## NbTiZn2 (No. 123)
SCAN results
density of states within about 0.2 eV of the Fermi energy: 0.604 states/eV per atom
mean carrier speed at the Fermi energy: 4.262 10⁵ m/s

## NbRu2Ti (No. 63)
r²SCAN+SOC results
remark: doubtful: the average over energy may be far from the value at the Fermi level itself, and can even change the other way
density of states within about 0.2 eV of the Fermi energy: 0.993 states/eV per atom

## S2SeSn4Te (No. 12)
PET-OMat-S (machine-learned potential) results
G_VRH: 20.44 GPa
Young's modulus (Voigt–Reuss–Hill average): 53.98 GPa
Voigt-Reuss-Hill Poisson ratio ν_VRH: 0.321
isotropic aggregate V_P: 3.710 km/s
transverse sound velocity v_t of the polycrystalline aggregate: 1.906 km/s
Debye temperature derived from elastic moduli: 210.5 K

## AsNa2Rb (No. 225)
vdW-DF3-opt1 results
average electron effective mass: 0.06 mₑ